Computed values

Task: estimate the r²SCAN+rVV10//rev-vdW-DF2 result for the reaction Ru(C6H6)(tmm)* → Ru(cyclo[CCHCHCHCHCH])(tmm)* + H* on Ru(0001) precovered with 3.1 tmm per nm² (1.59 nm² cell, tmm: trimethylenemethane) (remark: the same calculation in rev-vdW-DF2 missed its lab check on clean surfaces' barriers; the barrier may be too high, as the path starts above the reactants' lowest state).
Answer: E_TS − E_IS, with the adsorbed reactant as initial state 1.61 eV and transition-state energy referenced to the vapour-phase reactant 0.97 eV